crystal & space group & system & functional & remark & result \\
\hline
Y4AsTe3 & Cmmm & Ga substituting for As, 1 in 4 & HSEsol & - & DOS near E$_{F}$ (about ±0.4 eV) 0.341 states/eV per atom \\
Sc$_{3}$Cu$_{4}$Ge$_{4}$ & Immm, No. 71 & - & PBEsol & - & DOS near E$_{F}$ (about ±0.4 eV) 0.264 states/eV per atom \\
Ti$_{10}$ZnSb$_{5}$ & C2, No. 5 & neutral Sb vacancy defect (next to 10 Ti), 32-atom cell & LDA & doubtful: the average over energy may be far from the value at the Fermi level itself, and can even change the other way & DOS near E$_{F}$ (about ±0.4 eV) 1.075 states/eV per atom \\
FeCoHfSi$_{2}$ & I$\bar{4}$m2, No. 119 & Mn atom occupying a Co lattice site, 1 in 5 & r2SCAN & - & DOS near E$_{F}$ (about ±0.4 eV) 0.465 states/eV per atom; near-E$_{F}$ spin polarization -6.51 %; total spin magnetic moment of the cell 2.857 Bohr magnetons; highest spin moment of any atom 2.643 Bohr magnetons \\